Simulation summary

Ga₅AlAs₆ in P1, neutral aluminum antisite on the gallium site (site 3 of 5), pure-element reservoirs, 24-atom supercell / WC (remark: doubtful: it includes the strain energy of another functional's geometry) / formation energy: -0.30 eV